crystal	space group	case	functional	remark	result	measured
La<sub>2</sub>Ag<sub>2</sub>ZnSn	#7	in the La<sub>2</sub>Pd<sub>2</sub>ZnSn lattice	vdW-DF	-	electronic DOS in a window of about ±0.4 eV centered on the Fermi energy 0.711 states/eV per atom	-
Te<sub>2</sub>SO<sub>9</sub>	#65	-	RPBE	doubtful	electronic DOS in a window of about ±0.4 eV centered on the Fermi energy 0.275 states/eV per atom	-
antiperovskite Mn3ZnC	Pm-3m	no spin	AM05	-	electronic DOS in a window of about ±0.4 eV centered on the Fermi energy 1.578 states/eV per atom; E − E<sub>FM</sub> (FM-initialized reference) 142.5 meV per Mn atom	-
Co<sub>2</sub>Ag<sub>3</sub>Cu<sub>11</sub>	#156	-0.8% axial strain in the [0001] direction	DFT-LDA	-	electronic DOS in a window of about ±0.4 eV centered on the Fermi energy 0.510 states/eV per atom; spin polarisation near the Fermi level -37.03 %; highest spin magnetic moment among all atomic sites 1.511 μ_B; E(ε) − E(0) 0.538 meV per atom; uniaxial stress σ (positive in tension) -1.882 GPa	-
HfZrCN	#8	-	GGA-PBE	-	electronic DOS in a window of about ±0.4 eV centered on the Fermi energy 0.321 states/eV per atom; energy relative to the ordered Pmm2 structure 17.77 meV per atom	-
HfZrVRe<sub>3</sub>	#186	ε<sub>biax</sub> = -1.5% in the (0001) plane	DFT-LDA	-	electronic DOS in a window of about ±0.4 eV centered on the Fermi energy 0.827 states/eV per atom	-
B2NAs	Imm2	-	DFT-LDA	-	electronic DOS in a window of about ±0.4 eV centered on the Fermi energy 0.118 states/eV per atom	-
BaTiIr<sub>6</sub>Si<sub>4</sub>	#191	-	GGA-PBE	doubtful	electronic DOS in a window of about ±0.4 eV centered on the Fermi energy 0.589 states/eV per atom	-
CuCrTiTe<sub>4</sub>	#46	-	GGA-PBEsol	-	electronic DOS in a window of about ±0.4 eV centered on the Fermi energy 0.407 states/eV per atom; spin polarisation near the Fermi level 17.62 %; highest spin magnetic moment among all atomic sites 2.695 μ_B	-
Fe	#139	+6.75% shear deformation between [100] and [001]	SCAN	-	electronic DOS in a window of about ±0.4 eV centered on the Fermi energy 1.046 states/eV per atom; highest spin magnetic moment among all atomic sites 2.183 μ_B	unstrained Fe (γ (fcc)): ordered moment 0.7 μB (for Fe, precipitates in fcc copper, 1.5-4.6 K, neutron diffraction)
Pt<sub>5</sub>SSe<sub>5</sub>Te<sub>4</sub>	#156	ε<sub>biax</sub> = -2% in the (0001) plane	DFT-LDA	-	electronic DOS in a window of about ±0.4 eV centered on the Fermi energy 0.334 states/eV per atom	-
InAgO	#111	-	r²SCAN	-	electronic DOS in a window of about ±0.4 eV centered on the Fermi energy 0.187 states/eV per atom	-
ordered Ta<sub>0.5</sub>Nb<sub>0.5</sub>N	#156	-	DFT-LDA	-	electronic DOS in a window of about ±0.4 eV centered on the Fermi energy 0.315 states/eV per atom	-
In<sub>3</sub>Ga<sub>3</sub>N<sub>4</sub>Sb<sub>2</sub>	#156	-	GGA-PBEsol	-	electronic DOS in a window of about ±0.4 eV centered on the Fermi energy 0.250 states/eV per atom	-
RuNi<sub>4</sub>Si<sub>10</sub>	#71	-	GGA-PBEsol	-	electronic DOS in a window of about ±0.4 eV centered on the Fermi energy 0.225 states/eV per atom	-
Ti3Mo3C4Si2	P3m1	-	r²SCAN	-	electronic DOS in a window of about ±0.4 eV centered on the Fermi energy 0.469 states/eV per atom	-
Ti<sub>2</sub>SnMoS<sub>8</sub>	#12	+1.8% shear deformation between [010] and [100]	PBE+SOC	-	electronic DOS in a window of about ±0.4 eV centered on the Fermi energy 0.407 states/eV per atom	-
Cr<sub>3</sub>SnO<sub>8</sub>	#12	(001) biaxial strain, ε<sub>∥</sub> = +2.25%, ε<sub>⊥</sub> = 0	DFT-LDA	-	electronic DOS in a window of about ±0.4 eV centered on the Fermi energy 0.350 states/eV per atom; highest spin magnetic moment among all atomic sites 1.998 μ_B; E(ε) − E(0) 15.98 meV per atom; average in-plane stress (σ<sub>xx</sub> + σ<sub>yy</sub>)/2 (tensile > 0) 11.78 GPa	-
W<sub>3</sub>NbS<sub>4</sub>Te<sub>4</sub>	#6	(010) biaxial strain, ε<sub>∥</sub> = +2.4%, ε<sub>⊥</sub> = 0	PBE+D3(BJ)	-	electronic DOS in a window of about ±0.4 eV centered on the Fermi energy 0.358 states/eV per atom; E(ε) − E(0) 8.467 meV per atom; average in-plane stress (σ<sub>xx</sub> + σ<sub>yy</sub>)/2 (tensile > 0) 2.391 GPa	-
HfZr<sub>2</sub>TaSe<sub>8</sub>	#12	+2.4% shear deformation between [001] and [010]	rev-vdW-DF2	doubtful	electronic DOS in a window of about ±0.4 eV centered on the Fermi energy 0.281 states/eV per atom	-
HfTi<sub>7</sub>Si<sub>7</sub>Ge	#6	-	WC	-	electronic DOS in a window of about ±0.4 eV centered on the Fermi energy 0.408 states/eV per atom	-
W3VS5Se3	P3m1	+3% biaxial strain in the (0001) plane, other dimensions held	GGA-PBEsol	-	electronic DOS in a window of about ±0.4 eV centered on the Fermi energy 0.167 states/eV per atom; spin polarisation near the Fermi level -24.02 %; highest spin magnetic moment among all atomic sites 0.946 μ_B	-
FeNi<sub>4</sub>S<sub>8</sub>	#166	-	r²SCAN	-	electronic DOS in a window of about ±0.4 eV centered on the Fermi energy 0.417 states/eV per atom; spin polarisation near the Fermi level 3.01 %; highest spin magnetic moment among all atomic sites 3.329 μ_B	-
Bi<sub>5</sub>SbAs<sub>6</sub>	#8	-	GGA-PBE	-	electronic DOS in a window of about ±0.4 eV centered on the Fermi energy 0.176 states/eV per atom	-
arsenopyrite-type CoSb<sub>2</sub>	-	(001) biaxial strain, ε<sub>∥</sub> = +3%, ε<sub>⊥</sub> = 0	GGA-PBE	-	electronic DOS in a window of about ±0.4 eV centered on the Fermi energy 0.331 states/eV per atom	-
Nb<sub>2</sub>TiWO<sub>8</sub>	#8	+1.5% axial strain in the [001] direction	GGA-PBEsol	-	electronic DOS in a window of about ±0.4 eV centered on the Fermi energy 0.334 states/eV per atom; uniaxial stress σ (positive in tension) 2.262 GPa	-
Re<sub>4</sub>As<sub>6</sub>S<sub>3</sub>	#160	-2% axial strain in the [11-20] direction	GGA-PBEsol	doubtful	electronic DOS in a window of about ±0.4 eV centered on the Fermi energy 0.092 states/eV per atom	-
diamond-cubic Ge	-	-	RPBE	doubtful	electronic DOS in a window of about ±0.4 eV centered on the Fermi energy 0.031 states/eV per atom	-
TiNbN<sub>2</sub>	#10	(001) biaxial strain, ε<sub>∥</sub> = +1.6%, ε<sub>⊥</sub> = 0	GGA-PBEsol	-	electronic DOS in a window of about ±0.4 eV centered on the Fermi energy 0.436 states/eV per atom	-
In<sub>2</sub>PI	#156	-	r2SCAN+D4	-	electronic DOS in a window of about ±0.4 eV centered on the Fermi energy 0.168 states/eV per atom	-
Co<sub>4</sub>NiSi<sub>10</sub>	#87	(001) biaxial strain, ε<sub>∥</sub> = -2.25%, ε<sub>⊥</sub> = 0	GGA-PBE	-	electronic DOS in a window of about ±0.4 eV centered on the Fermi energy 0.267 states/eV per atom	-
Hf<sub>2</sub>Ti<sub>6</sub>CN<sub>3</sub>	#12	-3% axial strain in the [100] direction	GGA-PBEsol	-	electronic DOS in a window of about ±0.4 eV centered on the Fermi energy 0.538 states/eV per atom; E(ε) − E(0) 8.389 meV per atom; uniaxial stress σ (positive in tension) -6.789 GPa	-